Computed values

According to transition-state theory on optB88-vdW//r2SCAN+rVV10 (no better than guessing on published processes), the initial uptake of bis(cyclopentadienyl)ruthenium after the inhibitor (dimethylamino)trimethylsilane (100 Pa; a layer with a one-molecule gap in each cell wherever it stays, which leaves SiOCH with none) on bare Cu(111) versus methylated amorphous SiO2 (a model of SiOCH), with 2.8 Si-CH3 and 1.4 OH per nm² (precursor at 10 Pa) (remark: r2SCAN+rVV10 missed its lab check on sticking probabilities; first steps on ideal surfaces, not a film's selectivity; one patch of a glass that a learned potential made; the slab may have a lower form; this approach missed its lab check on selectivity; uptake on Cu(111) may be too high; uptake on SiOCH may be too low) has a log10 of the uptake rate ratio of Cu(111) to SiOCH at 150 °C of 11.2, a log10 of the uptake rate ratio of Cu(111) to SiOCH at 250 °C of 8.3 and a log10 of the uptake rate ratio of Cu(111) to SiOCH at 350 °C of 6.5.